First-principles data

We ran LDA on a freestanding sheet of CdMgCl4 (P2/c) (2-layer) and found that its cleavage energy is 0.2 J/m².
When a sheet of alpha-SnO (P4/nmm) (3 layers) is calculated with PBE+D3(BJ), the cleavage energy is 0.6 J/m².
We ran r2SCAN+D3(BJ) on a freestanding sheet of Pt2TiS2Se4 (Cm) (2-layer) and found that its cleavage energy is 0.4 J/m².
When a freestanding sheet of GaS (R3m) (1-layer slab) is calculated with PBE+D3(BJ), the cleavage energy is 0.3 J/m².
We ran LDA on a sheet of ZrSeTe (P3m1) (4 layers) and found that its cleavage energy is 0.3 J/m².
We ran PBE+D3(BJ) on a sheet of 1T-PtSe2 (P-3m1) (3 layers) and found that its cleavage energy is 0.7 J/m².
When a freestanding sheet of CdI2-type MgI2 (2-layer) is calculated with r2SCAN+D3(BJ), the cleavage energy is 0.2 J/m².
When a sheet of W3S4Se2 (Cm) (4 layers) is calculated with MACE-MPA-0+D3(BJ) (machine-learned potential), the cleavage energy is 0.5 J/m².